Calculated properties

We ran r²SCAN with semicore states on a Ga atom (bonded to 4 O at 1.80 to 1.91 Å) in low-density non-crystalline InGaZnO₄ (mass density 5.24 g/cm³) (defect-free, quenched sample 4) (remark: such values missed their lab check; a learned potential made the glass) and found that its ⁷¹Ga quadrupolar coupling constant C_Q is 19.9 MHz.
When a Ga atom (bonded to 5 O; to 4 O without the defect; 2.43 Å from the defect) at interstitial H (charge -1; as a hydroxyl; nearest metals Ga at 2.4 Å, Zn at 2.6 Å, In at 2.9 Å, Zn at 3.0 Å and Zn at 3.0 Å) in a-In–Ga–Zn–O with cation ratio In:Ga:Zn = 1:3:2 is calculated with HSE06 on r²SCAN geometries (remark: such values missed their lab check; a learned potential made the glass; metals trap two of the electrons, and in HSE06 such forms are almost never as stable as charge +1; includes a lasting rearrangement of the glass), the ⁷¹Ga quadrupolar coupling constant C_Q is 19.2 MHz.
We ran HSE06 on r²SCAN geometries on a Ga atom (bonded to 5 O; to 4 O without the defect; 3.92 Å from the defect) at interstitial H (charge -1; as H on metal; nearest metals Ga at 1.6 Å, Ga at 1.9 Å, Ga at 2.8 Å, Ga at 2.9 Å and Ga at 2.9 Å) in amorphous Ga2O3 (remark: such values missed their lab check; a learned potential made the glass; usually not the lowest form at this charge) and found that its ⁷¹Ga quadrupolar coupling constant C_Q is -10.8 MHz.
We ran LAK on r²SCAN geometries on a Ga atom (bonded to 5 O; to 4 O without the defect; 3.04 Å from the defect) at interstitial H (charge -1; as a hydroxyl; nearest metals Ga at 2.5 Å, Ga at 2.5 Å, Zn at 2.9 Å, Ga at 3.0 Å and Ga at 3.2 Å) in amorphous ternary oxide containing gallium and zinc in a mole ratio of 2 to 1 (remark: such values missed their lab check; a learned potential made the glass; metals trap two of the electrons, and in HSE06 such forms are almost never as stable as charge +1; includes a lasting rearrangement of the glass; the sign means little, as η is near 1) and found that its ⁷¹Ga quadrupolar coupling constant C_Q is -24.4 MHz.